1. Cs2CrH4F10 (P2_1/c), (011)-oriented surface, outermost layer HF (out of CsH2F), subsurface HF2, CsH (out of CsH2F) and F, from the bulk band edges: r2SCAN+U electron affinity 6.73 eV
2. Sr2CaBi2 (P-3m1), (10-10)-oriented surface, outermost layer a half layer of Ca, subsurface SrBi, from the bulk band edges: r2SCAN+rVV10 electron affinity 2.22 eV